Computed values

r2SCAN+rVV10 predicts that Bi5KS8 [No. 8] has a shear modulus μ of 11 GPa and an E-modulus of 28 GPa.
r2SCAN meta-GGA gives Cr2Ag2O7 [No. 2] a shear modulus μ of 14 GPa and an E-modulus of 39 GPa.
r2SCAN meta-GGA gives Y2Se [No. 166] a shear modulus μ of 25 GPa and an E-modulus of 66 GPa.
r2SCAN+rVV10 predicts that InSiSb [No. 44] has a shear modulus μ of 30 GPa and an E-modulus of 77 GPa.
r2SCAN meta-GGA predicts that Mn2As [No. 129] has a shear modulus μ of 32 GPa and an E-modulus of 84 GPa.
r2SCAN meta-GGA gives Co3H [No. 194] a shear modulus μ of 117 GPa and an E-modulus of 299 GPa.
r2SCAN+rVV10 gives Mn9Zn3O16 [No. 115] a shear modulus μ of 57 GPa and an E-modulus of 153 GPa.
r2SCAN meta-GGA gives CsCl-type ZnRh a shear modulus μ of 84 GPa and an E-modulus of 220 GPa.
r2SCAN meta-GGA gives chalcopyrite GaCuSe2 [No. 122] a shear modulus μ of 32 GPa and an E-modulus of 84 GPa.
r2SCAN meta-GGA predicts that Ba3Au4Ge4 [Immm] has a shear modulus μ of 26 GPa and an E-modulus of 68 GPa.
r2SCAN+rVV10 predicts that La5Sn3 [P63/mcm] has a shear modulus μ of 27 GPa and an E-modulus of 70 GPa.
r2SCAN meta-GGA predicts that Sn4Co8Y3 [No. 186] has a shear modulus μ of 48 GPa and an E-modulus of 127 GPa.